Calculated properties

optB88-vdW on rev-vdW-DF2 geometries predicts that an ordered monolayer of the alcohol C18H38O (R-OH → RO* + ½ H2, R = octadecyl) on clean molybdenum (110) surface (4.09 × 10¹⁴ molecules/cm², 2 per cell) (remark: not checked against measurements) has a per-molecule reaction energy ΔEr (from the uncoated surface and gaseous reactant, ΔEr < 0 favorable) of -3.80 eV.

r2SCAN+rVV10 on rev-vdW-DF2 geometries predicts that an ordered monolayer of the thiol C6HF5S (R-SH → RS* + ½ H2, R = pentafluorophenyl) on clean copper (111) surface (2.6 × 10¹⁴ molecules/cm², 1 per cell) (remark: not checked against measurements; without the metal adatoms that real thiolates bind) has a per-molecule reaction energy ΔEr (from the uncoated surface and gaseous reactant, ΔEr < 0 favorable) of -1.69 eV.